Calculated properties

Crystal  Space group  Case  Theory  ε⊥ (normal to the (001) plane) [%]
Hf4CrN5  I4/m  -2% biaxial strain in the (001) plane  PBEsol  0.705
tetragonal lead titanate  -  +1.5% biaxial strain in the (001) plane  PBEsol  -3.353
HZO  I41/a  +1% biaxial strain in the (001) plane  r²SCAN  -0.398
iron trigallide  P42/mnm  +2.4% biaxial strain in the (001) plane  r²SCAN  -2.485
Hf2Zr3O10  I4/mmm  +1% biaxial strain in the (001) plane  PBE  -0.339
PdPb2  I4/mcm  +1% biaxial strain in the (001) plane  r²SCAN  -0.930
KCuH3  I4/mcm  +3% biaxial strain in the (001) plane  PBE  -0.722
Cu3Se2  P-421m  +0.75% biaxial strain in the (001) plane  PBEsol  -0.933
LaAlSi  I41md  +2% biaxial strain in the (001) plane  PBE  -1.057
CuZnO2  P-4m2  +3% biaxial strain in the (001) plane  LDA  -5.446
Pb5STe4  I4/mmm  +1% biaxial strain in the (001) plane  PBEsol  -0.115
Li3Cr2Zn3  P4mm  +1.5% biaxial strain in the (001) plane  PBE  -2.292
Ni9Ga3C  P4/mmm  +0.75% biaxial strain in the (001) plane  PBE  -1.039
CoNi2Sn6  I4/mmm  -1.6% biaxial strain in the (001) plane  PBEsol  1.390
Gd2SiMoO8  I-4  -0.75% biaxial strain in the (001) plane  PBEsol  0.685
ScTaFe3Pt3  P-4m2  -1% biaxial strain in the (001) plane  PBE  1.049